Calculated properties

vdW-DF3-opt2 gives Pb substituting for In in In3Te4 (P-43m) (1 in 12) (remark: doubtful: it includes the strain energy of another functional's geometry) a substitution energy of -0.09 eV.
PBEsol predicts that a slab cut parallel to the (001) plane of HfTaSi (roughly 7 angstroms thick, using the ordered phase's crystallographic axes, outermost hafnium atoms replaced by niobium) has a density of states within about 0.2 eV of the Fermi level of 0.574 states/eV per atom.
r2SCAN+D3(BJ)-ATM gives TiNb4C4 (I4/m) a density of states within about 0.4 eV of the Fermi level of 0.402 states/eV per atom.
vdW-DF2 predicts that the point defect Ga_Sn in barium copper tin selenide (Ama2) (1/4 substitution) (remark: doubtful: it includes the strain energy of another functional's geometry) has a substitution energy of -0.45 eV.
HSE06 gives PtSn2(100) surface (P21/c) (d_slab = 12.1 Å) a calculated band gap of 0.00 eV.
PBEsol predicts that SnGeSeTe(010) surface (R3m) (d_slab = 6.3 Å) has an electron affinity of 4.22 eV.
MACE-MPA-0 (machine-learned potential) predicts that Fe2Ir(100) surface (C2/m) (d_slab = 16.7 Å) has a surface energy of 2.68 J/m2.
PBEsol gives RuRhCrFeP4 (Pm) a net moment of 0.10 μB/atom.